First-principles data

Within LAK on r2SCAN geometries, a Ga atom (bonded to 4 O; 2.93 Å from the defect) at interstitial H (charge +1; as a hydroxyl; nearest metals Ga at 2.5 Å, In at 2.6 Å, Ga at 2.6 Å, In at 2.6 Å and Ga at 2.7 Å) in amorphous In-Ga oxide (In:Ga = 1:5) (remark: such values missed their lab check; a learned potential made the glass) is found to have a ⁷¹Ga NMR quadrupolar coupling parameter C_Q of 22.1 MHz.